Simulation summary

Within scalar-relativistic CCSD(T), an isolated pair of neutral Ti and Cu atoms (lowest electronic state found, head-on collision, by centre-of-mass energy) (remark: not checked against measurements; less sure, as one determinant describes the pair poorly) is found to have a distance of closest approach (at 1 eV) of 1.814 Å, a distance of closest approach (at 3 eV) of 1.664 Å, a distance of closest approach (at 10 eV) of 1.419 Å and a distance of closest approach (at 30 eV) of 1.187 Å. Within scalar-relativistic LDA, an isolated pair of neutral Nb and La atoms (lowest electronic state found, head-on collision, by centre-of-mass energy) (remark: not checked against measurements) is found to have a distance of closest approach (at 1000 eV) of 0.707 Å and a distance of closest approach (at 3000 eV) of 0.509 Å. Within scalar-relativistic CCSD(T), a pair of neutral Mn and Se atoms in vacuum (head-on approach along the lowest potential curve found, at the stated c.m. energy) (remark: not checked against measurements; less sure, as one determinant describes the pair poorly) is found to have a distance of closest approach (at 100 eV) of 1.016 Å. Within scalar-relativistic r2SCAN, an isolated pair of neutral P and W atoms (lowest electronic state found, head-on collision, by centre-of-mass energy) (remark: not checked against measurements) is found to have a distance of closest approach (at 1000 eV) of 0.571 Å and a distance of closest approach (at 3000 eV) of 0.4023 Å.